DFT results

crystal & symmetry & method & result \\
\hline
tetragonal AlNb$_{5}$Sb$_{2}$ & #140 & r2SCAN & reflectance at 450 nm 51 %; reflectance at 550 nm 55 %; reflectance at 633 nm 56 %; reflectance at 650 nm 57 % \\
tetragonal CoMn$_{2}$Rh$_{9}$ & #123 & r2SCAN & principal component of the electric field gradient at the manganese site -0.60 ×10²¹ V/m²; η$_{Q}$(Mn) 0.00; magnitude of C$_{Q}$(Mn) 4.80 MHz; frequency of the uppermost Mn NQR line 1.44 MHz; principal component of the electric field gradient at the cobalt site 3.46 ×10²¹ V/m²; η$_{Q}$(Co) 0.00 \\